First-principles data

Q: What does r²SCAN give for C at the Σ3 (110) twist grain boundary in bcc Mo (interstitial, 2.37 solute atoms per nm²)?
A: The minimum C–Mo separation is 2.05 Å, the Bader charge of the C solute is -1.56 e and the dilation normal to the GB plane relative to the clean GB is 0.13 Å.